compound	space group	system	theory	remark	work function [eV]	experiment
CrP2	-	film, in (100) orientation,, thickness ≈ 7 Å, Mo substituted for the outermost Cr	DFT-LDA	-	4.74	-
UCoAs2	P4/nmm	(100) surface, 3.9 Å film	r2SCAN meta-GGA	doubtful	4.96	-
ZrNiSi	Imm2, no. 44	(100)-oriented surface, 5.9 Å thin film	r2SCAN meta-GGA	-	4.19	-
IrAuSn4	-	(101) film, about 11 Å thick ({111} on the underlying cubic axes)	HSE06 hybrid DFT	-	4.24	-
C54 TiSi2	-	(110)-oriented surface, 6.2 Å thin film	r2SCAN+D3(BJ)	-	4.89	TiSi2 (Fddd): work function 4 eV (approximate mid-value of reported values)
Ta2NbWC2	P3m1, no. 156	(11-20)-oriented surface, 4.6 Å thin film	DFT-LDA	-	3.93	-
WNi8	I4/mmm, no. 139	(001)-oriented surface, 7.1 Å thin film	r2SCAN meta-GGA	-	4.90	-
NiAuIn2	P-3m1	(10-10) surface, 7.2 Å film	r2SCAN meta-GGA	-	4.01	-
NbW	Amm2, no. 38	(010)-oriented surface, 9.6 Å thin film	SOGGA	-	4.06	-
Nb2WS4Se2	Cm, no. 8	free-standing 2D crystal, 1-layer-thick film	r2SCAN+D3(BJ)	doubtful	6.06	-
Ca3Ni4In4	I-43m, no. 217	(001)-oriented surface, 11.5 Å thin film	DFT (PBEsol)	-	4.16	-
LaBr2	-	Cl substituting for Br in a sheet, 1 in 24	WC	doubtful: the cells may differ in a second way, such as a distortion that only some of them made, so their differences needn't come from the stated change	3.99	-
V7Pt	I4/mmm, no. 139	(100)-oriented surface, 10.5 Å thin film	DFT (PBEsol)	-	4.77	-
Mn2Ga2Ge	P-3m1	(10-10) surface, 7.1 Å film	r2SCAN meta-GGA	doubtful	4.17	-
TaMnCo2	Fm-3m	(110) surface, 4.2 Å film	r2SCAN+rVV10	-	4.65	-
BaVSn2F8	P-1, no. 2	(110)-oriented surface, 10.4 Å thin film	r2SCAN meta-GGA	-	3.70	-